crystal & symmetry & system & functional & remark & result \\
\hline
CdMg$_{3}$Te$_{4}$ & P$\bar{4}$3m & silver interstitial defect, ordered alloy, under the most favorable growth conditions for the defect, Δμ_Ag = 0 eV relative to the elemental phase & r2SCAN+rVV10 with HSE06 band edges & a lower state may be missing; the guest may have taken a host atom's site; not checked against measurements & formation energy in the -1 charge state with the Fermi level at the valence band maximum 4.34 eV \\
rhombohedral barium titanate & R3m & zirconium replacing barium, growth conditions chosen to minimise the dopant's formation energy, chemical potentials of -2.19 eV (Zr) and -2.21 eV (Ba) referenced to the elements & r2SCAN with HSE06 band edges & not checked against measurements & formation energy in the +2 charge state with the Fermi level at the valence band maximum -5.08 eV; defect formation energy at mid-gap -1.12 eV \\